DFT results

Formula & Space group & Theory & Result \\
\hline
RhPd4Ga2Ge & Pbam, no. 55 & r2SCAN+rVV10 & bulk modulus B_0 176 GPa \\
NbGaSi & Fdd2 & HSE06 & average volume per atom 15.4 Å³/atom \\